Mo2S3Se (P2/m), sheet, 2 layers
functional: DFT (r2SCAN)
EA: 4.48 eV